Calculated properties

At the r²SCAN+rVV10 level, triclinic Au$_2$CSe in #1 shows a theoretical density of 11.18 g/cm3, a formation energy with respect to competing phases of 62 meV atom⁻¹, a cohesive energy of 4.49 eV/atom and a N(E$_F$) of 0.16 per eV per atom.
According to DFT-r2SCAN, VCr2Cu in P4mm has a heat of formation of 0.06 eV/atom.
At the DFT-r2SCAN level, the (101) facet of orthorhombic MnHfGe in #62 shows a workfunction of 3.75 eV.
According to r²SCAN+U, monoclinic Co$_3$Cu$_2$O$_4$ in #7 has a highest magnetic moment on any atom of 2.45 μB, a magnetisation μ$_{0M}$ of 0.00 T and an energy by which FM order is favored over the best competing order of -80 meV per magnetic atom.
According to HSEsol, Ba2Sb2Te5 in P21 has a heat of formation of -0.96 eV/atom.
At the DFT-r2SCAN level, the (11$\bar{2}$0) facet of hexagonal GaPdMn in #194 shows a workfunction of 4.70 eV.
According to r²SCAN+U, YCu3AlTc3O12 in R-3 has a V/N of 10.2 Å3/atom.
At the r²SCAN+rVV10 level, trigonal MgC in #164 shows a theoretical density of 1.94 g/cm3, a formation energy with respect to competing phases of 43 meV atom⁻¹, a cohesive energy of 4.72 eV/atom and a N(E$_F$) of 0.21 per eV per atom.
According to DFT-r2SCAN, tetragonal Fe$_4$Nb$_2$Hf$_2$Ge$_3$Si$_4$ in #139 has a magnetic moment per atom of 0.00 μB/atom.
At the DFT-r2SCAN level, Ag2ZnRuO4 in P2/c (remark: the magnetic order is undecided) shows a magnetic moment per atom of 0.25 μB/atom.
At the DFT-r2SCAN level, monoclinic GeSi$_2$O$_2$ in #3 shows a theoretical density of 3.18 g/cm3, a formation energy with respect to competing phases of 59 meV atom⁻¹ and a cohesive energy of 5.53 eV/atom.
According to r²SCAN with spin-orbit coupling in second variation, tetragonal IrFe in #129 has a μ$_{orb}$ of the most magnetic atom (r2SCAN) of 0.057 μB.